Calculated properties

compound	space group	case	method	remark	result	experiment
Sr<sub>2</sub>ZnNi<sub>3</sub>Si<sub>4</sub>N<sub>2</sub>	C222, No. 21	-	PET-OMat-S (machine-learned potential)	-	transverse speed of sound in a polycrystal 3.208 km/s; elastic Debye temperature 429.8 K	-
TaVPt2Al2	P-4m2	-	MACE-MPA-0 (machine-learned potential)	-	bulk modulus 147 GPa	-
Na2LaBiS4	P2/m	+1% uniaxial strain along [100]	PBEsol	without LO-TO splitting	highest zone-center phonon frequency 257 cm-1	-
LaZnGa	Ima2	on the lattice of LaZnAl	r2SCAN	-	electron-phonon coupling constant λ 0.284; electrons' mean free path at 300 K 7.173 nm	-
V6Pd2CuAu	Amm2	-	PBEsol	-	lowest optical phonon at the zone centre (negative if imaginary) 77.34 cm⁻¹	-
MnAu<sub>5</sub>	Cmmm, No. 65	-	r2SCAN	-	formation energy -0.2 eV/atom	-
Hf<sub>2</sub>PdSi<sub>2</sub>	Immm, No. 71	at a pressure of 4.5 GPa	PBEsol	-	lowest optical phonon at the zone centre (negative if imaginary) 120.8 cm⁻¹	-
Mg<sub>2</sub>TiO<sub>4</sub>	P-3m1, No. 164	[1-100], [0001] shear strain component = +1.5%	PBEsol+U	-	computed smallest direct gap 4.391 eV	-
beta-ZrSi	-	uniaxial strain ∥ [010]: +2.4%	PBEsol	-	computed band gap 0.0 eV	unstrained ZrSi (phase not stated): band gap 0 eV (metallic, no gap)
TiNiGe	Pnma, No. 62	(001)-plane biaxial strain: +1.5%	PET-OMat-S+D3(BJ) (machine-learned potential)	without LO-TO splitting	highest zone-center phonon frequency 315 cm-1	-
ScZrAu<sub>6</sub>	P4/mmm, No. 123	at the lattice parameters of ScZrRh<sub>6</sub>	WC	-	computed band gap 0.0 eV	-
ZrRuCoGa	F-43m, No. 216	-	PET-OMat-S (machine-learned potential)	-	bulk modulus 179 GPa	-
SnGeSi4	I-4m2	+1.2% shear strain between [110] and [001]	PBEsol	-	lowest optical phonon at the zone centre (negative if imaginary) 75.60 cm⁻¹	-
TaTiCo<sub>4</sub>Al<sub>4</sub>	Cmmm, No. 65	-	HSE06	-	density of states within about 0.4 eV of the Fermi level 0.342 states/eV per atom; spin polarisation near the Fermi level -13.97 %; largest spin moment on one atom 1.850 μB; energy of mixing from TiCo2Al2 and TaCo2Al2 in the I4/mmm structure -4.986 meV/atom	-
CoPt<sub>3</sub>O<sub>6</sub>	Cmmm, No. 65	at a pressure of 8 GPa	HSE06	not the ground state; without LO-TO splitting	highest zone-center phonon frequency 808 cm-1	-
1T-TaSe<sub>2</sub>	-	uniaxial [1-100] strain of +2%, laterally clamped	r2SCAN+D3(BJ)	-	lowest optical phonon at the zone centre (negative if imaginary) 150.4 cm⁻¹	-
BaLaIr	P3m1, No. 156	-	vdW-DF-C09	doubtful: it relaxed to a cell whose proportions differ from the given one's by over 8%	volume 34 Å³/atom	-
Al<sub>2</sub>CS	P-4m2, No. 115	-	LDA	-	computed band gap 0.3 eV	-
Pb3STeSe	C2/m	-	HSE06	-	volume 30 Å³/atom	-
Ti<sub>3</sub>Mn<sub>2</sub>Pd	P4/mmm, No. 123	-	r2SCAN-L	-	computed band gap 0.0 eV	-
CrPt<sub>4</sub>	I4/m, No. 87	-	SevenNet-l3i5 (machine-learned potential)	not the ground state	shear modulus (Hill average) 61.61 GPa; Young's modulus (Hill average) 168.2 GPa; elastic constant C11 281.9 GPa; elastic constant C12 162.3 GPa; elastic constant C13 183.9 GPa; elastic constant C33 249.8 GPa	-
Mg4SO3	Amm2	-	r2SCAN	-	density 2.510 g/cm³; mean distance to the nearest neighbour 2.018 Å; lattice constant a 3.436 Å; lattice constant b 7.896 Å; lattice constant c 8.646 Å; mean distance from S to its 4 nearest neighbours 2.343 Å	-
Ta<sub>2</sub>CSeS	Cm, No. 8	-	r2SCAN+D3(BJ)	-	lattice constant a 5.697 Å; lattice constant b 3.292 Å; lattice constant c 8.785 Å; density 9.775 g/cm³; mean distance to the nearest neighbour 2.352 Å; mean distance from S to its 3 nearest neighbours 2.482 Å	-
BeHgS<sub>2</sub>	Pmc2<sub>1</sub>, No. 26	-	r2SCAN+SOC	-	computed smallest direct gap 1.550 eV	-
TlI	Fm-3m	on the lattice of TlAt	PBEsol+SOC	-	computed band gap 1.6 eV	unstrained TlI (Cmcm): band gap 2.8 eV
ScAgCuSi	F-43m, No. 216	-	LDA	-	bulk modulus 129 GPa	-
NaLi<sub>2</sub>Ac<sub>3</sub>Sb<sub>3</sub>H<sub>3</sub>	R3, No. 146	-	r2SCAN	-	hole mass (harmonic mean over directions) 0.944 m_e; shear modulus (Hill average) 36.07 GPa; Young's modulus (Hill average) 88.28 GPa; highest zone-centre vibration of the computed cell 812.6 cm⁻¹; energy of mixing from LiAcSbH and NaAcSbH in the P3m1 structure 2.421 meV/atom; Poisson's ratio (Hill average) 0.224	-
HgIn<sub>2</sub>PbBr<sub>4</sub>	C2/m, No. 12	-	optB86b-vdW	-	computed smallest direct gap 1.762 eV	-
Fe<sub>3</sub>PtB<sub>2</sub>	Fmm2, No. 42	-	HISS	-	net magnetic moment 1.4 μB/atom	-
spinel ZnGa<sub>2</sub>O<sub>4</sub>	Fd-3m, No. 227	-	GFN1-xTB (tight binding)	-	volume 12 Å³/atom	-
rock salt AgCl	Fm-3m, No. 225	-	WC	-	hole mass (harmonic mean over directions) 0.640 m_e	-
Rb2MgCdF6	Fm-3m	+0.75% biaxial strain in the (001) plane	vdW-DF-C09	-	volume 15 Å³/atom	-